Simulation summary

Formula & Symmetry & Case & Theory & Remark & Result \\
\hline
the aqueous cleavage of the Ga-Sb bond of GaCl2(H2O)-SbH2 (a cluster model of GaSb) by HBr & - & 3 further explicit waters, etchant at 1 mol/L, its parts already together, a path on which the metal first binds the new group & ωB97M-V/SMD//B3LYP-D4 & this method missed its lab check; in ωB97M-V/SMD it lies below a neighboring minimum, so is no barrier from that side; the vibrations don't confirm a saddle; includes the metal's uptake of water; the metal may hold too few waters & TS3 free energy vs. free reactants (Ga-Sb bond rupture, 25 °C) 36.0 kJ/mol \\
a-InGaO (In:Ga = 2:1) & - & O atom (bonded to 2 In and 1 Ga; to 3 In without the defect; 2.40 Å from the defect) at interstitial H (charge -1; as H on metal; nearest metals In at 1.8 Å, In at 2.0 Å, Ga at 2.7 Å, In at 3.5 Å and In at 3.6 Å) & HSE06 on r²SCAN geometries & such values missed their lab check; a learned potential made the glass; usually not the lowest form at this charge; includes a lasting rearrangement of the glass & ¹⁷O C_Q 6.15 MHz \\
bare rutile GeO₂(110) slab & - & etch step Cl2(g) → Cl (on 1 Ge) + Cl (on 1 O) (Cl2 breaking its Cl-Cl bond), supercell cross-section 1.07 nm² & r²SCAN+rVV10 & sensitive to the slab's thickness & shift in the cell's outward dipole moment in the adsorbed-product state, referenced to the surface before the step 0.10 e Å \\
Ru2Al3 & I4/mmm & free-standing 0.47 nm diameter [100] nanowire, 4 atoms per repeat, as Al2Ru2 & PBEsol on rescaled r²SCAN geometries & functionals differ widely on its moments & N(E_F) 1.13 states/(eV atom) \\
Al₃Ni₂ & P3̄m1, #164 & vacancy-mediated migration of Ca, on the Ni sublattice, in a pair with one Ni vacancy & r2SCAN & - & transition-state calcium magnetic moment 0 Bohr magnetons; relaxation volume at the saddle point 16.7 Å³; closest Ca-Ni contact in the saddle-point configuration 2.49 Å; closest Ca-Al contact in the saddle-point configuration 2.96 Å \\
Ru & P6₃/mmc, #194 & C_i–P_Ru defect pair, supercell: 96 sites, separation: 1.71 Å, shared host neighbors: none, Ru neighbors of C: 3 & RPBE on rescaled r²SCAN geometries & not checked against measurements; the interaction reaches far, so further shells and periodic images may matter & binding energy (positive for attraction) 0.225 eV \\
hydroxylated wurtzite ZnO(0001), with 5.6 bridging OH per nm² & - & ordered monolayer of the aminosilane C8H21NSi (O-H* + R-SiMe2(NMe2) → O-SiMe2R* + HNMe2, R = butyl), packing density 2.22 molecules/nm², 2 per supercell & BEEF-vdW on rev-vdW-DF2 geometries & this kind of calculation missed its lab check; the polar slab has an unscreened field; such changes were mostly too negative & surface-dipole contribution to the work function change on coating (vacuum-level step, no band bending) 0.69 eV \\
interstitial F near the interface of HfO2/SiO2 on Si(001) (model 2) & - & 0.2 Å into the amorphous SiO2 from interface 3, the second interface of SiO2 with HfO2, bonded to 1 Hf at charge -1, Fermi level at the VBM of Si, against F2 molecules & HISS & one site in one model; not checked against measurements & formation energy for a defect charge of -1 -2.81 eV \\
reaction MoCp(CO)2(NO)* + O* → Mo(CO)2(NO)* + cyclo[CH(O)CHCHCHCH]* on Mo(110) precovered with 11.4 O per nm² & - & cell cross-section 1.75 nm^2 & r²SCAN+rVV10//rev-vdW-DF2 & the same calculation in rev-vdW-DF2 missed its lab check on clean surfaces' barriers; the layer has a lower arrangement that the search missed; the layer rearranges into a higher form than its reference, and a lower one may exist; the path's real top is probably higher; the clean surface's value is doubtful; only an estimate, as no saddle converged; the clean surface's cell may differ in width & transition-state energy relative to that on the clean surface, both referenced to the gas phase 3.22 eV \\
surface reaction SiH₃Cl* → SiH₃* + Cl* over Si-terminated CoSi₂(111) with a preadsorbed Cl density of 9.9 per nm² & - & cell cross-section 1.12 nm^2 & RPBE//rev-vdW-DF2 & the layer has a lower arrangement that the search missed; the saddle has no imaginary mode on a rigid slab; the layer rearranges into a higher form than its reference, and a lower one may exist; may include a further rebuilding of the surface; DFT didn't follow the whole path; it binds differently on the clean surface & transition-state energy relative to that on the clean surface, both referenced to the gas phase 4.18 eV \\
hydroxyl-terminated monoclinic HfO₂(1̄11) with 2.3 terminal and 2.3 bridged OH per nm² & - & band of the symmetric C-H stretch of CH3 bonded to C (one mode per cell) at the reacting site after the step O-H* + Ru(EtCp)(dmpd) → O-Ru(EtCp)* + Hdmpd (dmpd = 2,4-dimethylpentadienyl), supercell cross-section 1.3 nm² & PBEsol & not checked against measurements; the product may have lower forms & infrared intensity I_⊥ (per cell, field perpendicular to the surface plane) 0.4 km/mol \\
a-InGaO (In:Ga = 1:2) & - & O atom (bonded to 1 In and 2 Ga; 3.51 Å from the defect) at an O vacancy holding one H (charge +1; as H on metal; the missing O was bonded to 1 In and 2 Ga; nearest metals Ga at 1.7 Å, In at 2.0 Å, Ga at 2.6 Å, Ga at 3.3 Å and In at 3.4 Å) & LAK on r²SCAN geometries & such values missed their lab check; a learned potential made the glass & ¹⁷O C_Q 5.01 MHz \\